DFT results

Crystal, Symmetry, Method, Calculated E_g (direct) [eV]
Cu2BiSbS2Cl4, Amm2, rev-vdW-DF2, 0.542
CsRbCu2SSe, Amm2, DFT-LDA, 1.413